WSiC2 (P6_3mc); LAK; electronic density of states near the Fermi level (within about 0.2 eV) 0.322 states/eV per atom
WC-type niobium nitride, at 3 GPa; r²SCAN; electronic density of states near the Fermi level (within about 0.2 eV) 0.085 states/eV per atom
CsCl-type ScRu; PBEsol+SOC; electronic density of states near the Fermi level (within about 0.2 eV) 0.913 states/eV per atom; mean Fermi speed 5.154 10⁵ m/s
CuIr (P4/mmm); LDA; electronic density of states near the Fermi level (within about 0.2 eV) 1.448 states/eV per atom; mean Fermi speed 3.561 10⁵ m/s; shear modulus (VRH average) 85.46 GPa; E_VRH 232.7 GPa; C11 427.3 GPa; C12 226.1 GPa
β-LiAl (Fd-3m); optB86b-vdW; electronic density of states near the Fermi level (within about 0.2 eV) 0.170 states/eV per atom; mean Fermi speed 5.320 10⁵ m/s; shear modulus (VRH average) 34.23 GPa; E_VRH 83.05 GPa; C11 70.50 GPa; C12 37.09 GPa
IrAl3 (P63/mmc), -4.5% biaxial strain in the (0001) plane, other dimensions held; GGA-PBEsol; electronic density of states near the Fermi level (within about 0.2 eV) 0.234 states/eV per atom; elastic strain energy 98.74 meV atom⁻¹; average in-plane normal stress (+ tensile, − compressive) -25.82 GPa
Co2HfSi2 (I4/mmm); rev-vdW-DF2; electronic density of states near the Fermi level (within about 0.2 eV) 0.512 states/eV per atom
211 MAX phase Nb2AlC, at 4 GPa; WC; electronic density of states near the Fermi level (within about 0.2 eV) 0.382 states/eV per atom